Crystal & Space group & System & Method & Remark & Result \\
\hline
an isolated pair of neutral As and Hf atoms & - & lowest electronic state found, relative to the separate atoms & scalar-relativistic MP2 & not checked against measurements; lacks spin-orbit coupling, which matters here; less sure, as one determinant describes the pair poorly & pair potential V(r) at r = 1.3 Å 46.88 eV; pair potential V(r) at r = 2.2 Å -3.156 eV \\
low quartz (SiO$_{2}$) & - & Ce$_{\mathrm{Si}}$ center & HSE & not checked against measurements & PL FWHM (300 K, hole capture, initial charge -1) 0.81 eV \\
a-InGaZnO$_{4}$ & - & O atom (neighbours Ga at 1.84 Å (which has 4 O), Zn at 1.88 Å (4 O), In at 2.16 Å (6 O); 2.37 Å from the defect) at interstitial H (charge 0; as H on metal; nearest metals Zn at 2.0 Å, Ga at 2.3 Å, Ga at 2.5 Å, Zn at 2.6 Å and Zn at 2.7 Å) & r²SCAN & a learned potential made the glass; the structure isn't a minimum in HSE06; this form is never the stable one in HSE06 & s-projected atomic spin population (PAW sphere) 0.004 electrons; p-projected spin density integrated over the atomic PAW sphere 0.099 electrons \\
atomic H coadsorbed with 5.4 preadsorbed C atoms per nm² on Mo(321) & - & supercell area of 1.11 nm² & r2SCAN+rVV10//rev-vdW-DF2 & the same calculation in rev-vdW-DF2 missed its lab check on clean surfaces; the surface itself rearranges; the layer rearranges into a lower form than its reference; the layer has a lower arrangement that the search missed & reaction energy of formation from gaseous H$_{2}$ -1.18 eV; adsorption energy penalty vs. the clean surface (positive = weaker binding) -0.29 eV \\
star-C4 adsorbed on Al/Sc-terminated Al3Sc(111) & - & star-C4: three bare carbon atoms around a fourth & rev-vdW-DF2 & - & closest C(ads)–Al(surf) contact 2.06 Å; closest C(ads)–Sc(surf) contact 2.10 Å; intra-adsorbate C–C bond length 1.45 Å \\
clean Ru(0001) & - & inhibitor layer of trimethylamine (bound by NMe3 → C3H8N* + ½ H2), surface cell area 1.57 nm² & RPBE//r2SCAN+rVV10 & r2SCAN+rVV10 missed its lab check on layers' densities and losses & full-layer coverage, until sites run out or further molecules gain over 1.1 eV less than the first 2.5 molecules per nm² \\
zinc blende Zn0.67Mg0.33O with uncompensated vacancies on 2.08% of the O sites & - & fully relaxed, single Zn$_{32}$Mg$_{16}$O$_{47}$ SQS & DFT-LDA & not checked against measurements & lattice constant a 4.482 Å \\
solid Sn(C8H4F13S)4 (C8H4F13S has SMILES FC(F)(F)C(F)(F)C(F)(F)C(F)(F)C(F)(F)C(F)(F)CC[S-]) & - & molecular crystal, sp. gr. C2/c, Z(primitive) = 2 & rev-vdW-DF2 & this method missed its lab check on differences between like compounds; this functional's sublimation energies depend on the pseudopotentials & electronic sublimation energy (no vibrational corrections) 254.6 kJ/mol; ΔH$_{sub}$(298 K) estimated as ΔE$_{static}$ − 2RT 249.7 kJ/mol; crystal dissociation energy into unrelaxed monomers 302.8 kJ/mol; energy change on relaxing an isolated molecule from its crystal geometry -48.2 kJ/mol \\
cubic Pt & Fm-3m, No. 225 & cadmium on a platinum site at a coherent twin boundary (CTB) on (111) & r²SCAN & - & QTAIM charge of Cd in the site adjacent to the fault plane 0.75 e; d$_{min}$(Cd–X) at the site nearest the fault plane, X = any neighboring atom 2.806 Å; Bader charge of Cd far from the fault 0.76 e; distance between Cd and its closest neighboring atom, far from the fault 2.797 Å; defect relaxation volume away from the fault, in the bulk-like region 2.7 Å3 \\
the reaction H2O* + Cl* → HCl* + OH* on Si-terminated TaSi2(10-12) & - & - & rev-vdW-DF2 & this method missed its lab check & barrier height from the separately adsorbed reactants 0.55 eV \\
zinc blende AlN with Mg on 8.33% of the cation sites and Si on 8.33% of the cation sites & - & stress-free, one quasi-random Al40Mg4Si4N48 cell & HSE06 on r2SCAN+rVV10 geometries & not checked against measurements & energy above the wurtzite phase 27.2 meV per formula unit \\
an isolated pair of neutral Na and Kr atoms & - & lowest electronic state found, spin-unrestricted & scalar-relativistic LDA & unlike r2SCAN's & excess of α over β electrons at an interatomic distance of 0.3 Å 1 \\
2H-WSe$_{2}$ (P63/mmc) with a substitutional As_Se density of 6.7×10²⁰ cm⁻³ (2.08% of the Se sublattice) & - & bulk layered crystal, periodic array of neutral dopants, at the undoped r2SCAN+rVV10 lattice, site symmetry 3m & r2SCAN+rVV10 & not checked against measurements & average bond length around As 2.540 Å; distance of As from the ideal lattice position 0.04 Å; average first-nearest-neighbor (1NN) distance at the host site prior to substitution 2.533 Å \\
Ge-H bond cleavage in Ge(SiH$_{3}$)$_{3}$-H (a cluster model of SiGe) by F⁻ in aqueous solution & - & extra explicit waters: 3, etchant: 1 M, mechanism: direct (no adduct), path: alternative to the lowest found & PBE0-D3(BJ)/SMD//B3LYP-D4 & this method missed its lab check; ωB97M-V's barriers for Ge and SiGe are far above those from measured etch rates & maximum Gibbs energy rise from the reactants or any minimum to a later transition state at 25 °C 187.2 kJ/mol \\
clean (100) surface of TiN & - & reaction RuCp2 → C10H9Ru* + H* (by C-H scission, on the surface's metal atoms; RuCp2 = bis(cyclopentadienyl)ruthenium) at a full inhibitor layer of trimethoxy(propyl)silane (bound by Si(nPr)(OMe)3 → SiC5H13O2* + CH3O*; 1.7 per nm²), surface cell area 1.78 nm² & r2SCAN+rVV10 & not checked against measurements & adsorbed-product state energy with respect to the isolated reactants 1.81 eV \\
polar Pca2₁ Hf$_{0.5}$Zr$_{0.5}$O$_{2}$ containing Y on 18.8% of cation sites together with compensating O-site vacancies on 4.69% of O sites & - & fully relaxed, single Hf$_{13}$Zr$_{13}$Y$_{6}$O$_{61}$ SQS & HSE & not checked against measurements; the polar phase is strongly distorted; a more distorted form of the stress-free polar phase is lower & bulk modulus (Voigt–Reuss–Hill average) 196 GPa; Hill-averaged shear modulus 88 GPa \\
amorphous Si$_{3}$N$_{4}$, surface groups: 4.3 NH$_{2}$/nm² + 4.3 NH/nm² & - & reaction [C2H3O2]* + Hf(NO3)4 → NO3* + [C2H3O2]Hf(NO3)3 at a full inhibitor layer of acetic acid (bound by AcOH + NH2* → C2H3O2* + NH3; 4.3 per nm²), less one molecule per cell,, lateral cell area 1.16 nm², under 10 Pa of gas & transition-state theory on optB88-vdW//r2SCAN+rVV10 & not checked against measurements; from a constrained structure, not a true saddle; its edge-sharing tetrahedra may be unusually reactive; one patch of a glass that a learned potential made; the slab has a lower form; with estimated vibrations & log10 of the rate constant from the adsorbed state in s⁻¹ at 250 °C -7.6 \\
an isolated pair of neutral Ag and Pt atoms & - & lowest electronic state found, classical scattering by the repulsive part of the potential, by centre-of-mass energy & scalar-relativistic ωB97M-V & not checked against measurements & momentum-transfer cross section at 100 eV 5.44 Å²; momentum-transfer cross section at 300 eV 3.57 Å²; momentum-transfer cross section at 1000 eV 2.08 Å²; momentum-transfer cross section at 3000 eV 1.18 Å² \\
bare C54-TiSi$_{2}$(001) substrate against an amorphous HfO$_{2}$ substrate with 6.7 × 10¹⁴ OH/cm² & - & initial uptake of tetrakis(dimethylamido)hafnium after the inhibitor bis(dimethylamino)dimethylsilane (100 Pa; a full layer wherever it stays), 10 Pa precursor partial pressure & transition-state theory on r2SCAN+rVV10 (no better than guessing on published processes) & this method missed its lab check on sticking probabilities; first steps on ideal surfaces, not a film's selectivity; one patch of a glass that a learned potential made; the limits are for a further step that takes 1 s or no time; the slab has a lower form; this approach missed its lab check on selectivity; uptake on HfO2 is rough; uptake on TiSi2(001) may be too high & lower-bound log₁₀ uptake-rate ratio, TiSi$_{2}$(001)/HfO$_{2}$, at 150 °C -12.6; lower-bound log₁₀ uptake-rate ratio, TiSi$_{2}$(001)/HfO$_{2}$, at 250 °C 10.3; lower-bound log₁₀ uptake-rate ratio, TiSi$_{2}$(001)/HfO$_{2}$, at 350 °C 10.5; upper bound on log10(r_TiSi$_{2}$(001)/r_HfO$_{2}$) at 150 °C -7.5; upper bound on log10(r_TiSi$_{2}$(001)/r_HfO$_{2}$) at 250 °C 14.6; upper bound on log10(r_TiSi$_{2}$(001)/r_HfO$_{2}$) at 350 °C 14.1 \\
a-Ta$_{2}$O$_{5}$ with a surface OH coverage of 4.7 per nm² & - & reaction O-H* + Ru(EtCp)2 → O-Ru(EtCp)* + EtCpH (Ru(EtCp)2 = bis(ethylcyclopentadienyl)ruthenium) at a full inhibitor layer of (dimethylamino)trimethylsilane (bound by SiMe3(NMe2) + H* → SiC3H9* + C2H7N; 3.9 per nm²), less one molecule per cell,, lateral cell area 1.27 nm², under 10 Pa of gas & transition-state theory on rev-vdW-DF2//r2SCAN+rVV10 & not checked against measurements; one patch of a glass that a learned potential made; the slab has a lower form; with estimated vibrations & log10 of the reverse rate constant in s⁻¹ at 250 °C 7.1; log10 of the reaction probability per impingement at T = 250 °C -25.6 \\
gaseous SiH2(SH) & - & name: dihydrido(sulfanyl)silicon & binary-encounter-Bethe (BEB) theory on Hartree-Fock orbitals with an ωB97M-V threshold & not checked against measurements & peak total electron-impact ionisation cross-section 8.32 Å²; electron energy at which the ionization cross section peaks 58 eV \\
atomic F adsorbed on hydroxylated bixbyite In2O3(111), with 3.4 bridging OH per nm² & - & coverage of 0.56 × 10¹⁴ cm⁻² & rev-vdW-DF2//r2SCAN+rVV10 & not checked against measurements; the gap nearly closes, so it's sensitive to the cell and method & adsorption energy E$_{ads}$ (negative = exothermic) -2.61 eV; energy of adsorption from half an isolated F$_{2}$ molecule -1.43 eV \\
ZrSiO$_{4}$ (amorphous) & - & reaction Si-O + H2O → Si-OH + H-O of one molecule with one Si-O bond, at one typical 1.67 Å bond of the attacked SiO4 unit, leaving O shared by 1 Si and 2 Zr, its other bonds at 126° and 129° to this one & r2SCAN+rVV10 & a learned potential made the glass; other bonds change too & zero-point energy correction to the pre-reaction complex energy (relative to the free gas and the empty glass) 0.14 eV \\
short-circuited metal-ferroelectric-metal capacitor of P4mm PbTiO$_{3}$(001) with RuO$_{2}$-terminated SrRuO$_{3}$(001) as the metal & - & 13 cation planes thick, ending in PbO, cubic perovskite SrRuO3 strained to fit the film, abrupt single-domain model, planes counted from the interface that the polarization points away from & r2SCAN+rVV10 & not checked against measurements & out-of-plane polar cation–anion displacement δ$_{z}$ in cation plane 7 0.25 Å; out-of-plane polar cation–anion displacement δ$_{z}$ in cation plane 8 0.21 Å; out-of-plane polar cation–anion displacement δ$_{z}$ in cation plane 9 0.26 Å; out-of-plane polar cation–anion displacement δ$_{z}$ in cation plane 10 0.21 Å; out-of-plane polar cation–anion displacement δ$_{z}$ in cation plane 11 0.26 Å; out-of-plane polar cation–anion displacement δ$_{z}$ in cation plane 12 0.21 Å \\
gaseous SiH3(OMe) & - & name: methoxysilane & r2SCAN-D4//ωB97X-D3(BJ) & not checked against measurements & vertical ionization energy 10.26 eV; adiabatic ionization energy (AIE) 9.82 eV \\
bilayer ZrSe$_{2}$ (parallel, AbC BcA stacking) & - & stacking order: bottom → top, anions: uppercase & r2SCAN+rVV10 & not checked against measurements & ΔE relative to AbC AbC stacking 28.17 meV per unit cell \\
single Ta atom on freestanding pristine monolayer InSe & - & at the transition state for crossing the sheet & r2SCAN+rVV10 & - & sheet distortion energy (E$_{dist}$) 4.33 eV \\
lone gallium atom on a free-standing one-layer 1H-TaS$_{2}$ membrane with one missing S atom in the top face & - & adsorbed from above, 47-atom sheet supercell & rev-vdW-DF2 & - & work function on the side with the atom 5.36 eV \\
isolated neutral V–Y atom pair & - & lowest-energy state found, separate α and β spatial orbitals & scalar-relativistic ωB97M-V & unlike r2SCAN's & excess of α over β electrons at an interatomic distance of 1.2 Å 2; excess of α over β electrons at an interatomic distance of 1.3 Å 2; excess of α over β electrons at an interatomic distance of 1.4 Å 2; excess of α over β electrons at an interatomic distance of 1.5 Å 2; excess of α over β electrons at an interatomic distance of 1.6 Å 2; excess of α over β electrons at an interatomic distance of 2.2 Å 6 \\
binding of F⁻ to [PbF$_{2}$(H$_{2}$O)] in water to give [PbF$_{3}$]⁻ and H$_{2}$O & - & - & PBE0-D3(BJ)/SMD//B3LYP-D4 with no outer waters & the same calculation in ωB97M-V/SMD missed its lab check; the method's mean absolute error on like measurements is 8.8 log units & lg K for complex formation at 25 °C 11.8 \\
bare W(110) & - & ordered monolayer of the sulfonic acid C4H10O3S (R-SO3H → RSO3* + ½ H2, R = butyl), 4.72 molecules per nm², 1 per cell & r2SCAN+rVV10 on rev-vdW-DF2 geometries & not checked against measurements & ΔE$_{rxn}$ per molecule (vs uncoated surface + gas, negative if favourable) -3.00 eV; substrate work function before coating 5.02 eV \\
cubic ordered In$_{0.75}$Al$_{0.25}$As & P-43m, No. 215 & C$_{\mathrm{Al}}$ center, alloy with ordered site occupancies & HSE06 + a hydrogenic model with r2SCAN's band mass & spin-orbit coupling matters here, and is left out; this method missed its lab check & donor level (0/+1) above E$_{v}$ 1.04 eV; donor ionization energy (0/+1) 0.00 eV \\